First-principles data

r2SCAN gives a peroxide defect (q = +2) formed by hole self-trapping in amorphous Ga-Zn oxide with Ga:Zn = 5:1 (charge +2, as a peroxide ion, with O bonded to Ga at 1.89 Å, Zn at 2.01 Å, and O bonded to Ga at 1.89 Å, Zn at 2.09 Å) (remark: a learned potential made the glass; the holes would rather be in the valence band) an O–O bond length of 1.487 angstrom, a harmonic frequency of the defect's highest localized mode with the host clamped of 880 cm^-1 and an average Bader charge of those O atoms of -0.70 e.

r2SCAN gives interstitial molecular O2 in amorphous indium zinc oxide (In:Zn = 2:1) (in charge state 0, as molecular O2 with triplet spin and no metal–oxygen bonds) (remark: a learned potential made the glass) an O–O bond length of 1.218 angstrom, a harmonic frequency of the defect's highest localized mode with the host clamped of 1454 cm^-1 and an average Bader charge of those O atoms of -0.08 e.

r2SCAN predicts that a peroxide defect (q = +2) formed by hole self-trapping in amorphous In-Ga oxide with In:Ga = 1:5 (charge +2, as a peroxide ion, with O bonded to Ga at 1.91 Å, In at 2.16 Å, In at 2.60 Å, and O bonded to In at 2.12 Å, In at 2.32 Å) (remark: a learned potential made the glass; the holes would rather be in the valence band) has an O–O bond length of 1.526 angstrom, a harmonic frequency of the defect's highest localized mode with the host clamped of 839 cm^-1 and an average Bader charge of those O atoms of -0.72 e.

r2SCAN predicts that a hole-induced peroxide defect (self-trapped holes, net charge +2) in amorphous In-Ga-Zn oxide of atomic ratio In:Ga:Zn = 1:4:1 (charge +2, as a peroxide ion, with O bonded to Ga at 1.98 Å, Ga at 2.08 Å, and O bonded to Ga at 1.89 Å, Zn at 1.95 Å) (remark: a learned potential made the glass; the holes would rather be in the valence band) has an O–O bond length of 1.489 angstrom, a harmonic frequency of the defect's highest localized mode with the host clamped of 850 cm^-1 and an average Bader charge of those O atoms of -0.70 e.

r2SCAN gives O interstitial in amorphous In-Ga-Zn-O (In:Ga:Zn = 5:1:3) (charge 0, as a peroxide ion, with O bonded to Ga at 1.92 Å, In at 2.46 Å, In at 2.61 Å, and O bonded to Zn at 2.11 Å, In at 2.15 Å) (remark: a learned potential made the glass) an O–O bond length of 1.498 angstrom, a harmonic frequency of the defect's highest localized mode with the host clamped of 874 cm^-1 and an average Bader charge of those O atoms of -0.72 e.

r2SCAN predicts that interstitial molecular O2 in amorphous indium gallium oxide (In:Ga = 1:1) (charge -1, as a superoxide ion, with O bonded to In at 2.34 Å, and O bonded to Ga at 2.09 Å) (remark: a learned potential made the glass) has an O–O bond length of 1.315 angstrom, a harmonic frequency of the defect's highest localized mode with the host clamped of 1200 cm^-1 and an average Bader charge of those O atoms of -0.39 e.

r2SCAN gives self-trapped holes (a peroxide at charge +2) in amorphous Ga-Zn oxide (Ga:Zn = 1:2) (charge +2, as a peroxide ion, with O bonded to Zn at 1.98 Å, Zn at 2.10 Å, and O bonded to Ga at 1.95 Å, Zn at 2.14 Å, Zn at 2.26 Å) (remark: a learned potential made the glass; the holes would rather be in the valence band) an O–O bond length of 1.500 angstrom, a harmonic frequency of the defect's highest localized mode with the host clamped of 812 cm^-1 and an average Bader charge of those O atoms of -0.70 e.

r2SCAN predicts that interstitial molecular O2 in amorphous indium zinc oxide (In:Zn = 1:2) (charge 0, as a triplet O2 molecule, with O bonded to Zn at 2.17 Å, Zn at 2.43 Å, and O bonded to no metal) (remark: a learned potential made the glass) has an O–O bond length of 1.227 angstrom, a harmonic frequency of the defect's highest localized mode with the host clamped of 1393 cm^-1 and an average Bader charge of those O atoms of -0.12 e.

r2SCAN predicts that an O2_i molecule in a-In-Ga-Zn-O at an In:Ga:Zn atomic ratio of 4:1:1 (in charge state 0, as molecular O2 with triplet spin and no metal–oxygen bonds) (remark: a learned potential made the glass) has an O–O bond length of 1.211 angstrom, a harmonic frequency of the defect's highest localized mode with the host clamped of 1539 cm^-1 and an average Bader charge of those O atoms of -0.07 e.

r2SCAN gives self-trapped holes (a peroxide at charge +2) in amorphous InGaZnO4 of low density (5.53 g/cm³) (charge +2, as a peroxide ion, with O bonded to Zn at 2.02 Å, In at 2.23 Å, Zn at 2.40 Å, and O bonded to Zn at 2.11 Å, Ga at 2.12 Å, Zn at 2.21 Å) (remark: a learned potential made the glass; the holes would rather be in the valence band) an O–O bond length of 1.506 angstrom, a harmonic frequency of the defect's highest localized mode with the host clamped of 835 cm^-1 and an average Bader charge of those O atoms of -0.71 e.

r2SCAN predicts that interstitial O in amorphous In-Zn oxide (In:Zn = 1:3) (charge 0, as a peroxide ion, with O bonded to Zn at 2.12 Å, In at 2.16 Å, and O bonded to Zn at 1.99 Å, Zn at 2.04 Å, Zn at 2.13 Å) (remark: a learned potential made the glass) has an O–O bond length of 1.502 angstrom, a harmonic frequency of the defect's highest localized mode with the host clamped of 822 cm^-1 and an average Bader charge of those O atoms of -0.71 e.

r2SCAN gives a hole-induced peroxide defect (self-trapped holes, net charge +2) in amorphous In-Ga-Zn oxide of atomic ratio In:Ga:Zn = 2:1:3 (charge +2, as a peroxide ion, with O bonded to Zn at 2.16 Å, In at 2.22 Å, and O bonded to Ga at 1.90 Å, Zn at 2.18 Å, Zn at 2.22 Å) (remark: a learned potential made the glass; the holes would rather be in the valence band) an O–O bond length of 1.502 angstrom, a harmonic frequency of the defect's highest localized mode with the host clamped of 834 cm^-1 and an average Bader charge of those O atoms of -0.72 e.